{"compound": "2H-NbSe2", "system": "substitutional Hf impurity at the Nb site (Hf(Nb)), 1 out of 8", "method": "N12", "remark": "doubtful: it includes the strain energy of another functional's geometry", "energy of substitution [eV]": -0.3}
{"compound": "Mo3Te4", "space_group": "R-3", "system": "Cl substituting for Te (3-fold site), 1 in 16", "method": "SevenNet-l3i5 (machine-learned potential)", "energy of substitution [eV]": -0.9}
{"compound": "Ag3PdBa4", "space_group": "No. 25", "system": "substitutional Pt impurity at the Pd site (Pt(Pd)), 1 out of 4", "method": "r2SCAN meta-GGA", "energy of substitution [eV]": -0.6}
{"compound": "Pd2B", "space_group": "Pnnm", "system": "Zn substituting for Pd, 1 in 16", "method": "optB88-vdW", "remark": "doubtful: it includes the strain energy of another functional's geometry", "energy of substitution [eV]": 1.0}
{"compound": "CrMo2TaN2", "space_group": "No. 99", "system": "substitutional Nb impurity at the Ta site (Nb(Ta)), 1 out of 4", "method": "r2SCAN meta-GGA", "remark": "doubtful: it includes the strain energy of another functional's geometry", "energy of substitution [eV]": 0.0}
{"compound": "CrTi3N4", "space_group": "No. 47", "system": "substitutional Mn impurity at the Ti site (Mn(Ti)) (site 2 of 2), 1 out of 12", "method": "r2SCAN+rVV10", "energy of substitution [eV]": 2.5}
{"compound": "CaSr4Ba7", "space_group": "No. 164", "system": "substitutional La impurity at the Sr site (La(Sr)) (site 1 of 2), 1 out of 16", "method": "PET-OMat-S+D3(BJ) (machine-learned potential)", "energy of substitution [eV]": 0.7}
{"compound": "IrHf2", "space_group": "No. 227", "system": "substitutional Ti impurity at the Hf site (Ti(Hf)) (6-fold site), 1 out of 16", "method": "PET-OMAD-S (machine-learned potential)", "energy of substitution [eV]": 0.0}
{"compound": "TaSi2", "space_group": "P3212", "system": "Pd substituting for Si, 1 in 18", "method": "SevenNet-0 (machine-learned potential)", "energy of substitution [eV]": 0.6}
{"compound": "rhombohedral KNbO3", "space_group": "R3m", "system": "Ag substituting for Nb, 1 in 7", "method": "DFT (PBEsol)", "energy of substitution [eV]": 12.2}
{"compound": "CaCo6As4", "space_group": "P-6m2", "system": "Ni substituting for Co (11-fold site), 1 in 18", "method": "PET-OMat-S (machine-learned potential)", "energy of substitution [eV]": 0.0}
{"compound": "CuIrBa2", "space_group": "No. 160", "system": "substitutional Au impurity at the Cu site (Au(Cu)), 1 out of 7", "method": "r2SCAN+SOC", "remark": "doubtful: it includes the strain energy of another functional's geometry", "energy of substitution [eV]": -0.8}
{"compound": "Mo2GaC MAX phase", "space_group": "P63/mmc", "system": "Bi substituting for Mo, 1 in 16", "method": "DFT (PBEsol)", "energy of substitution [eV]": 4.4}
{"compound": "BiAs2S4", "space_group": "No. 1", "system": "substitutional Ge impurity at the As site (Ge(As)) (site 4 of 4), 1 out of 8", "method": "HSE06 hybrid DFT", "remark": "doubtful: it includes the strain energy of another functional's geometry", "energy of substitution [eV]": 0.7}
{"compound": "Na3TeH", "space_group": "No. 194", "system": "substitutional Se impurity at the Te site (Se(Te)), 1 out of 6", "method": "HSE06 hybrid DFT", "remark": "doubtful: it includes the strain energy of another functional's geometry", "energy of substitution [eV]": -0.1}
{"compound": "CaMnIn4Se8", "space_group": "R3m", "system": "As substituting for Se (next to 4 In), 1 in 16", "method": "r2SCAN meta-GGA", "energy of substitution [eV]": 1.4}
{"compound": "Sn3Sc10Sb3", "space_group": "No. 157", "system": "substitutional In impurity at the Sb site (In(Sb)), 1 out of 9", "method": "mBEEF", "remark": "doubtful: it includes the strain energy of another functional's geometry", "energy of substitution [eV]": 1.1}
{"compound": "SnCaF6", "space_group": "No. 225", "system": "substitutional Ga impurity at the Sn site (Ga(Sn)), 1 out of 4", "method": "MACE-MPA-0 (machine-learned potential)", "energy of substitution [eV]": 2.3}
{"compound": "TiMn2CoO6", "space_group": "No. 146", "system": "substitutional Mg impurity at the Mn site (Mg(Mn)) (site 1 of 2), 1 out of 8", "method": "DFT (PBEsol)", "energy of substitution [eV]": -2.2}
{"compound": "Mg2Ge", "space_group": "P4/nmm", "system": "Pb substituting for Mg (12-fold site), 1 in 16", "method": "HSE06 hybrid DFT", "energy of substitution [eV]": 1.3}
{"compound": "rock-salt InP", "space_group": "No. 225", "system": "substitutional Ni impurity at the In site (Ni(In)), 1 out of 16", "method": "MACE-MPA-0 (machine-learned potential)", "remark": "doubtful", "energy of substitution [eV]": -0.2}
{"compound": "ZnCd6MgSe8", "space_group": "No. 111", "system": "substitutional S impurity at the Se site (S(Se)) (next to 3 Cd and 1 Mg), 1 out of 16", "method": "HSE06 hybrid DFT", "energy of substitution [eV]": -0.1}
{"compound": "Zr5Pb3P", "space_group": "P63/mcm", "system": "Se substituting for P, 1 in 4", "method": "DFT-LDA", "remark": "doubtful: it includes the strain energy of another functional's geometry", "energy of substitution [eV]": 0.5}
{"compound": "RbBeCl3", "space_group": "C2/m", "system": "Ba substituting for Rb, 1 in 6", "method": "SevenNet-0+D3(BJ) (machine-learned potential)", "energy of substitution [eV]": -2.2}